DFT results

Ga₂BaTe₄ (P4/nbm, #125) by PBEsol+D3(BJ) (remark: doubtful: it includes the strain energy of another functional's geometry) → formation energy -0.69 eV/atom
Al₄NiPt₂Cu (Cmmm, #65) by HSE06 (remark: doubtful: it includes the strain energy of another functional's geometry) → formation energy -0.80 eV/atom
ordered In₀.₂Al₀.₈P (Cm, #8) by SevenNet-l3i5 (machine-learned potential) → formation energy -0.56 eV/atom
PtSrAs (P6̄m2, #187) by r2SCAN → formation energy -1.17 eV/atom
ordered Cd₀.₅Zn₀.₅SiSb₂ (I4̄, #82) by HSE06 → formation energy -0.01 eV/atom
Mn2Fe3 (C2/m) by MACE-MPA-0 (machine-learned potential) → formation energy 0.06 eV/atom
WCu2Ni (P4/mmm) by HSE06 → formation energy 0.61 eV/atom
Al₄Ti₂Lu (I4/mmm, #139) by OFR2 → formation energy -0.43 eV/atom
AuCaSi₂ (P6₃/mmc, #194) by MACE-MPA-0 (machine-learned potential) → formation energy -0.28 eV/atom
PbZn₂BeTe₄ (P4̄2m, #111) by HSE06 → formation energy -0.36 eV/atom
GaAu₃Sr₂ (Pmm2, #25) by HSE06 → formation energy -0.67 eV/atom
PdSrGe₃ (I4mm, #107) by r2SCAN+rVV10 → formation energy -0.58 eV/atom
ordered Sn₀.₂₅Ge₀.₅Si₀.₂₅Te₂ (P4̄, #81) by MACE-MPA-0 (machine-learned potential) → formation energy -0.05 eV/atom
Zr₂MoN (Immm, #71) by rev-vdW-DF2 (remark: doubtful: it includes the strain energy of another functional's geometry) → formation energy -0.74 eV/atom
Ti5Zn (P4/mmm) by rSCAN (remark: doubtful: it includes the strain energy of another functional's geometry) → formation energy -0.05 eV/atom
ZnLi₂GeTe₄ (I4̄2m, #121) by PET-MAD-S 1.6 (machine-learned potential) → formation energy -0.62 eV/atom
GaAgAu₂ (P4/mmm, #123) by HSE06 (remark: doubtful: it includes the strain energy of another functional's geometry) → formation energy -0.09 eV/atom
CuMg₅ (P6̄2m, #189) by HSE06 (remark: doubtful: it includes the strain energy of another functional's geometry) → formation energy 0.02 eV/atom
Al₂In₃Hf₃ (P6̄2m, #189) by SevenNet-l3i5 (machine-learned potential) (remark: doubtful: it relaxed to a cell whose proportions differ from the given one's by over 8%) → formation energy -0.20 eV/atom
V₂BiLuO₈ (I4̄m2, #119) by vdW-DF2 (remark: doubtful: it includes the strain energy of another functional's geometry) → formation energy -2.84 eV/atom
HgMg3O4 (P-4m2) by PBEsol → formation energy -2.01 eV/atom
ordered Ta₁.₅Nb₁.₅Pt (R32, #155) by SevenNet-0 (machine-learned potential) → formation energy -0.40 eV/atom
Na2AcLuSe4 (P2/m) by MACE-MPA-0+D3(BJ) (machine-learned potential) → formation energy -1.68 eV/atom
Rb2GaScO4 (P2/m) by r2SCAN → formation energy -2.32 eV/atom